Simulation summary

According to LAK with a full core hole on r2SCAN geometries, the mean spectrum of 8 random O atoms in amorphous InGaZnO4 of low density (4.75 g/cm³) (defect-free, quenched sample 5, 1 eV broadening, energy scale calibrated to ZnO's measured peak) (remark: not checked against measurements; a learned potential made the glass) has an O K-edge peak absorption cross section (single peak) of 1.08 Mb.
According to r2SCAN with a full core hole, an O atom (neighbours Ga at 1.80 Å (which has 4 O), Ga at 1.88 Å (5 O), Ga at 1.96 Å (6 O)) in a-In–Ga–Zn–O with cation ratio In:Ga:Zn = 3:2:1 (defect-free, quenched sample 2, 1 eV broadening, energy scale calibrated to ZnO's measured peak) (remark: not checked against measurements; a learned potential made the glass) has an O K-edge absorption cross section at the 1st of 3 peaks of 1.14 Mb, an O K-edge XAS peak cross-section (peak 2 of 3) of 1.08 Mb and an O K-edge XANES peak cross-section (peak 3 of 3) of 0.59 Mb.